Computed values

r2SCAN+rVV10 gives SbTeSe in C2/m an electric field gradient Vzz at Sb of -15.6 ×10²¹ V/m², a Sb quadrupolar asymmetry parameter ηQ of 0.16, a Sb quadrupolar coupling constant CQ (absolute value) of 204 MHz, a highest Sb NQR frequency of 61.0 MHz, an electric field gradient Vzz at Te of 53.6 ×10²¹ V/m² and a Te quadrupolar asymmetry parameter ηQ of 0.05.